Simulation summary

ScZrTaO<sub>6</sub> in No. 102, (001) plane strained biaxially by -1.2% | DFT-PBEsol (remark: without LO-TO splitting) | top optical phonon: 836 cm⁻¹
HfRhPdAg in Pmmm | HSE12 (remark: without LO-TO splitting) | top optical phonon: 221 cm⁻¹
ordered Cd<sub>0.5</sub>Zn<sub>0.5</sub>SiAs<sub>2</sub> in No. 82, (100) plane strained biaxially by +2% | DFT-PBEsol (remark: without LO-TO splitting) | top optical phonon: 378 cm⁻¹
RuSn in No. 221 | PET-OMat-S (machine-learned potential) (remark: without LO-TO splitting) | top optical phonon: 156 cm⁻¹
Li<sub>2</sub>AgAuSnS<sub>4</sub> in No. 23 | PET-OMAD-S+D3(BJ) (machine-learned potential) (remark: doubtful: it relaxed to a cell whose proportions differ from the given one's by over 8%; without LO-TO splitting) | top optical phonon: 442 cm⁻¹
marcasite-type FeSe<sub>2</sub>, 4 GPa | DFT (r2SCAN) (remark: without LO-TO splitting) | top optical phonon: 333 cm⁻¹
ordered Zn<sub>0.2</sub>Hg<sub>0.8</sub>Se<sub>0.4</sub>Te<sub>0.6</sub> in No. 119, lattice fixed to that of CdHg<sub>4</sub>Se<sub>2</sub>Te<sub>3</sub> | DFT-PBEsol (remark: without LO-TO splitting) | top optical phonon: 168 cm⁻¹
MnRuPdAl in No. 216, lattice fixed to that of MnRuNiAl | DFT-PBEsol (remark: without LO-TO splitting) | top optical phonon: 351 cm⁻¹